With PBE+D3, we obtain for a (10-10) thin film of ZnTe (zinc telluride) (about 11 Å thick, with O for the outermost Te) an EA of 4.6 eV.

With LAK, we obtain for the (010) surface of GaAl2PAs2 [Imm2] (12.0 Å film) an EA of 3.9 eV.

With PBE+D3(BJ), we obtain for a 2D sheet of rhombohedral Sc2Te3 (scandium(III) telluride) [R-3m] (3 layers) an EA of 4.9 eV.

With DFT-PBEsol, we obtain for chalcopyrite-type ZGP(110) (3.8 Å film) an EA of 4.4 eV. In the lab, ZnGeP2 (I-42d) shows an electron affinity of 3.58 eV.

Calculations on a sheet of Mg2ZnCl6 with PBE+U yield an EA of 3.1 eV.

Calculations on zinc-blende boron phosphide(110) (12.8 Å film) with DFT (LDA) yield an EA of 5.3 eV.

Calculations on beta-lithium sulphate(100) (8.1 Å film) with HSE06@PBE yield an EA of 0.9 eV.

With r2SCAN+rVV10, we obtain for a 2D sheet of hexagonal MoSeTe [P6_3mc] (1 layer) (remark: doubtful) an EA of 4.3 eV.

Calculations on tetragonal hafnium dioxide(100) (3.6 Å film) with vdW-DF-cx yield an EA of 2.2 eV. Measurements on HfO2 (phase not stated) find an electron affinity of 2.5 eV.

With DFT (LDA), we obtain for monoclinic Al3AsBi3In(010) [Cm] (8.9 Å film) an EA of 4.1 eV.

Calculations on the (100) surface of alpha-cristobalite-like CO2 [P41212] (6.1 Å film) with DFT (LDA) yield an EA of 4.4 eV.

With HSEsol, we obtain for a sheet of 1T-SnSe2 [P-3m1] (3 layers) an EA of 5.3 eV. As measured, SnSe2 (P-3m1) has an electron affinity of 5.18 eV (n-type).

With DFT-HSE06, we obtain for tetragonal N2ScY(110) [P4/mmm] (7.0 Å film) an EA of 2.6 eV.

With DFT (LDA), we obtain for the (001) surface of TiGe2O6 [C2] (5.8 Å film) an EA of 5.0 eV.

Calculations on the (110) surface of BSb [F-43m] (9.2 Å film) with vdW-DF-cx yield an EA of 4.7 eV.

Calculations on trigonal ordered Cd0.5Zn0.5S(11-20) [P3m1] (7.9 Å film) with PBE+D3(BJ) yield an EA of 3.9 eV.